Crystal & Symmetry & Method & Result \\
\hline
monoclinic MgSn2O3 & C2/m, monoclinic & r2SCAN-L & E_onset (α = 10 μm⁻¹) 2.538 eV; power reflection coefficient at 589 nm 21.89 %; index of refraction at 589 nm 2.758; absorption index k at 589 nm 0.009; index of refraction at 193 nm 1.527; absorption index k at 193 nm 1.409 \\
rhombohedral Al3Ga3PAs5 & R3, rhombohedral & r2SCAN & E_onset (α = 10 μm⁻¹) 2.757 eV; power reflection coefficient at 589 nm 30.71 %; index of refraction at 589 nm 3.484; absorption index k at 589 nm 0.091; index of refraction at 193 nm 1.433; absorption index k at 193 nm 2.853 \\
cubic calcium hydride & Fm-3m, cubic & r2SCAN0 & E_onset (α = 10 μm⁻¹) 5.225 eV; power reflection coefficient at 589 nm 8.678 %; index of refraction at 589 nm 1.835; absorption index k at 589 nm 0.000; index of refraction at 193 nm 2.254; absorption index k at 193 nm 1.184 \\
monoclinic Sr2GeAs2 & P21/c, monoclinic & HSE06 & E_onset (α = 10 μm⁻¹) 1.633 eV; power reflection coefficient at 589 nm 35.22 %; absorption index k at 589 nm 1.112; index of refraction at 193 nm 1.523; absorption index k at 193 nm 2.059 \\
orthorhombic ordered CdSe0.125Te0.875 & Pmm2, orthorhombic & M08-SO & E_onset (α = 10 μm⁻¹) 3.538 eV; power reflection coefficient at 589 nm 19.30 %; absorption index k at 589 nm 0.000 \\
monoclinic MgAs3P & Pc, monoclinic & evGW0@r2SCAN & E_onset (α = 10 μm⁻¹) 2.210 eV; power reflection coefficient at 589 nm 34.32 %; index of refraction at 589 nm 3.793; absorption index k at 589 nm 0.355; index of refraction at 193 nm 1.882; absorption index k at 193 nm 2.726 \\
triclinic NaTeAsO5 & P-1, triclinic & LC-ωPBE & E_onset (α = 10 μm⁻¹) 10.01 eV; power reflection coefficient at 589 nm 5.485 %; index of refraction at 589 nm 1.612; absorption index k at 589 nm 0.000; index of refraction at 193 nm 1.721; absorption index k at 193 nm 0.000 \\
tetragonal B2CS & I-42d, tetragonal & PBEsol & E_onset (α = 10 μm⁻¹) 3.934 eV; power reflection coefficient at 589 nm 25.09 %; index of refraction at 589 nm 3.007; absorption index k at 589 nm 0.002; index of refraction at 193 nm 3.984; absorption index k at 193 nm 2.258 \\
AgLiCdSiSe4 & I-4 & GW (G₀W₀@r2SCAN) & E_onset (α = 10 μm⁻¹) 3.402 eV; power reflection coefficient at 589 nm 18.88 %; index of refraction at 589 nm 2.536; absorption index k at 589 nm 0.000; index of refraction at 193 nm 2.231; absorption index k at 193 nm 1.335 \\
orthorhombic CaCuPtO4 & Imma, orthorhombic & r2SCAN & E_onset (α = 10 μm⁻¹) 2.145 eV; power reflection coefficient at 589 nm 23.11 %; index of refraction at 589 nm 2.788; absorption index k at 589 nm 0.393; index of refraction at 193 nm 2.164; absorption index k at 193 nm 1.399 \\
BaCu2O2 & I41/amd & r2SCAN & E_onset (α = 10 μm⁻¹) 2.752 eV; power reflection coefficient at 589 nm 20.62 %; index of refraction at 589 nm 2.659; absorption index k at 589 nm 0.103; index of refraction at 193 nm 1.732; absorption index k at 193 nm 0.917 \\
Lu2SnGeO7 & Imma & r2SCAN & E_onset (α = 10 μm⁻¹) 5.310 eV; power reflection coefficient at 589 nm 11.73 %; index of refraction at 589 nm 2.042; absorption index k at 589 nm 0.000; index of refraction at 193 nm 2.454; absorption index k at 193 nm 0.352 \\
tetragonal Rb10CuAuO4Te2 & I4/mmm, tetragonal & r2SCAN & E_onset (α = 10 μm⁻¹) 2.836 eV; power reflection coefficient at 589 nm 11.63 %; index of refraction at 589 nm 2.034; absorption index k at 589 nm 0.039; index of refraction at 193 nm 1.412; absorption index k at 193 nm 1.119 \\
orthorhombic LiCaSb & Pnma, orthorhombic & HSE12 & E_onset (α = 10 μm⁻¹) 2.473 eV; power reflection coefficient at 589 nm 33.58 %; index of refraction at 589 nm 3.755; absorption index k at 589 nm 0.068; index of refraction at 193 nm 1.232; absorption index k at 193 nm 2.279 \\
rhombohedral Sr3TaNbO8 & R3m, rhombohedral & HSE06 & E_onset (α = 10 μm⁻¹) 6.894 eV; power reflection coefficient at 589 nm 8.809 %; index of refraction at 589 nm 1.844; absorption index k at 589 nm 0.000; index of refraction at 193 nm 2.329 \\